We ran PET-OMAD-S+D3(BJ) (machine-learned potential) on trigonal Mg3Hg3Se4Te2 (P3m1) and found that its softest optical mode frequency at q = 0 (negative if unstable) is 11.33 cm-1. In the lab, unstrained MgF2 (P42/mnm) shows a refractive index of 1.38 (approximate). In the lab, unstrained MgF2 (rutile, P42/mnm) shows an electronic permittivity of 1.9. When sellaite (magnesium fluoride) (+3% biaxial strain parallel to (110)) is calculated with PBEsol, the softest optical mode frequency at q = 0 (negative if unstable) is 99.24 cm-1, the average ε∞ is 2.034 and the directionally averaged long-wavelength refractive index is 1.426. We ran r2SCAN on trigonal plutonium(III) oxysulfide (P-3m1) (+0.8% uniaxial deformation along [0001]) and found that its softest optical mode frequency at q = 0 (negative if unstable) is 78.47 cm-1. When Na4SO5 (I4) is calculated with PBEsol, the softest optical mode frequency at q = 0 (negative if unstable) is 48.09 cm-1, the average ε∞ is 2.728, the directionally averaged long-wavelength refractive index is 1.652 and the linear birefringence (e-ray index minus o-ray index) is -0.107. When monoclinic Nb2NiAs (niobium nickel arsenide) (P2_1/m) is calculated with PBEsol, the softest optical mode frequency at q = 0 (negative if unstable) is 102.8 cm-1. We ran PBEsol on tetragonal intermetallic Hf6VCrMn8 (I4/mmm) (remark: doubtful) and found that its softest optical mode frequency at q = 0 (negative if unstable) is 47.51 cm-1. We ran PET-OMat-S (machine-learned potential) on tetragonal Pd5Ni2Sb (palladium nickel antimonide) (I4/mmm) and found that its softest optical mode frequency at q = 0 (negative if unstable) is 90.27 cm-1. We ran PET-OMat-S (machine-learned potential) on tetragonal Ge13C (I-4m2) and found that its softest optical mode frequency at q = 0 (negative if unstable) is 47.69 cm-1. When tetragonal intermetallic Co4Au5In (P4/mmm) is calculated with MACE-MPA-0 (machine-learned potential), the softest optical mode frequency at q = 0 (negative if unstable) is 23.31 cm-1. When orthorhombic SrCuSe2 (strontium copper selenide) (Cmcm) is calculated with MACE-MPA-0 (machine-learned potential), the softest optical mode frequency at q = 0 (negative if unstable) is 25.53 cm-1. We ran SevenNet-l3i5 (machine-learned potential) on Hf5C4O (R-3m) and found that its softest optical mode frequency at q = 0 (negative if unstable) is 54.24 cm-1. When NaAgGa2S4 (I-42m) is calculated with MACE-MPA-0 (machine-learned potential), the softest optical mode frequency at q = 0 (negative if unstable) is 53.63 cm-1. When tetragonal YbH4P2 (I4_1/amd) is calculated with MACE-MPA-0 (machine-learned potential), the softest optical mode frequency at q = 0 (negative if unstable) is -360.0 cm-1. When trigonal GaBN2 (P3m1) is calculated with PBEsol, the softest optical mode frequency at q = 0 (negative if unstable) is 260.8 cm-1, the average ε∞ is 5.460, the directionally averaged long-wavelength refractive index is 2.337 and the linear birefringence (e-ray index minus o-ray index) is 0.085. We ran optB88-vdW on monoclinic HfPtS2Se2 (Cm) and found that its softest optical mode frequency at q = 0 (negative if unstable) is 58.12 cm-1. When rhombohedral ordered Hg0.25Cd0.75S0.25Te0.75 (R3m) is calculated with MACE-MPA-0 (machine-learned potential), the softest optical mode frequency at q = 0 (negative if unstable) is 21.28 cm-1.